- (101)-oriented alpha-cristobalite SiO<sub>2</sub> with a silanol number of 4.9 OH/nm2 (all single silanols), reaction O-GaMe2* + O → O-GaMe(CH2)* + OH (hydrogen abstraction by a radical; following O-H* + GaMe3 → O-GaMe2* + CH4; the grafted Ga is bonded to one O and one OH of the surface), cell area 1.63 nm²: r2SCAN+rVV10 highest occupied level of the slab relative to the vacuum level after the reaction and removal of any gaseous product -6.51 eV, slab LUMO energy relative to vacuum after the reaction step (any gaseous product removed) -3.46 eV, Δμ<sub>z</sub> per cell (z outward, surface after the step minus surface before, any gaseous product removed) 0.05 e Å